reaction Al(CH3CH(CH2)CH3)2(iPr-amd)* → Al(CH3CH(CH2)CH3)(iPr-amd)* + CH3CH(CH2)CH3* on Al/Cu-terminated η2-CuAl(001) (axes b < c < a), iPr-amd: N,N'-diisopropylacetamidinate / harmonic transition-state theory on RPBE//rev-vdW-DF2 (remark: the reactant is unbound in this method, so this means little) / base-10 logarithm of the forward reaction rate constant in s⁻¹ at 200 °C: 12.0 / base-10 logarithm of the forward reaction rate constant in s⁻¹ at 300 °C: 12.3 / base-10 logarithm of the forward reaction rate constant in s⁻¹ at 400 °C: 12.5
gallium(III) arsenide (GaAs), complex formed by silicon substituting for gallium and an arsenic-on-gallium antisite, charge +1, atom: Ga with 4 As at 2.43 to 2.49 Å, 4.0 Å from the defect / HSE06 ΔSCF on r2SCAN geometries (remark: such values missed their lab check, which had only other elements; one k-point can split like atoms by about 0.3 eV) / Ga 2p core-level shift (CLS) referenced to the ideal bulk crystal: 0.35 eV
amorphous Ga-Zn oxide (Ga:Zn = 1:2), O atom (bonded to 2 Ga and 2 Zn; 3.90 Å from the defect) at an O vacancy holding one H (charge +1; as H on metal; the missing O was bonded to 1 Ga and 2 Zn; nearest metals Ga at 1.8 Å, Zn at 1.9 Å, Zn at 2.6 Å, Zn at 3.4 Å and Ga at 3.4 Å) / HSE06 on r2SCAN geometries (remark: such values missed their lab check; a learned potential made the glass) / C_Q (e²qQ/h) of ¹⁷O: -4.18 MHz
bare rutile SnO<sub>2</sub>(110), ordered monolayer of the phosphonic acid C4H11O3P (R-PO(OH)2 → RPO3H* + H*, R = butyl, H* on a surface anion) / r2SCAN+rVV10 on rev-vdW-DF2 geometries (remark: this kind of calculation missed its lab check; sensitive to the slab's thickness; at one density or more, not every molecule is bonded to the surface; at one density or more, protons moved, so the layer isn't quite the equation's product; at one density or more, a proton has passed between the heads, so the equation gives their average form) / energetically most favorable coverage on a per-molecule basis (out of 2.33, 3.11 and 4.66): 2.33 molecules/nm²